PET-OMAD-S (machine-learned potential) run on NbWSi4 in C2/m finished: V/N = 13.9 A^3/atom